First-principles data

Formula & Symmetry & System & Method & Remark & Formation energy [eV] \\
\hline
SiC & I-4m2 & neutral Li interstitial, under +1% of biaxial strain in the (001) plane, 32-atom cell, Si-rich & DFT (PBE) & - & 1.75 \\
WRuIr$_{2}$O$_{8}$ & Cmmm & neutral C interstitial defect, 24-atom simulation cell, with respect to the elemental phases & optB88-vdW & doubtful: it includes the strain energy of another functional's geometry & 2.77 \\
KSb$_{2}$ & Fd$\bar{3}$m & neutral K vacancy, 24-atom cell, K-rich growth conditions & r²SCAN+rVV10 & doubtful: it includes the strain energy of another functional's geometry & 2.25 \\
RhTe & P6$_{3}$/mmc & neutral Rh vacancy, 32-atom cell, Rh-rich growth conditions & DFT (PBE) & doubtful: it includes the strain energy of another functional's geometry & -0.66 \\
YGaSc$_{4}$N$_{6}$ & P2/m & neutral Sc vacancy (site 2 of 2), 24-atom simulation cell, with respect to the elemental phases & DFT (PBEsol) & doubtful: it includes the strain energy of another functional's geometry & 10.05 \\
TaMoS$_{2}$Se$_{2}$ & P3m1 & neutral Se vacancy (next to 3 Mo), 24-atom simulation cell, with respect to the elemental phases & PBE+D3(BJ) & - & 3.28 \\
ordered Al$_{0.5}$In$_{1.5}$S$_{3}$ & R3 & neutral S vacancy (site 1 of 2), 30-atom simulation cell, with respect to the elemental phases & TPSS & doubtful: it includes the strain energy of another functional's geometry & 2.04 \\
ordered In$_{0.25}$Ga$_{0.75}$Te$_{0.25}$Se$_{0.75}$ & P3m1 & neutral Se on the Ga site (site 2 of 3), biaxial ε$_{∥}$ = +2%, (0001) plane in the ordered lattice's basis, cell size 32 atoms, μ$_{i}$ at pure-element values & PET-OMAD-S (machine-learned potential) & doubtful: it includes the strain energy of another functional's geometry & 1.73 \\
GeSb$_{2}$Te$_{4}$ & R$\bar{3}$m & neutral Ge on the Te site (next to 3 Sb and 3 Te), 28-atom simulation cell, with respect to the elemental phases & r2SCAN meta-GGA & - & -0.05 \\
B1 InN & - & neutral N vacancy, 32-atom cell, N-rich growth conditions & r²SCAN+D4 & - & 2.25 \\
Ag$_{9}$In$_{2}$Sn & P2/m & neutral Sn self-interstitial, 24-atom simulation cell, with respect to the elemental phases & r2SCAN meta-GGA & doubtful: it includes the strain energy of another functional's geometry & 3.56 \\
ordered In$_{0.5}$Ga$_{0.375}$Al$_{0.125}$N & Cm & neutral In vacancy (site 1 of 4), 32-atom simulation cell, with respect to the elemental phases & PET-OMat-S (machine-learned potential) & - & 5.80 \\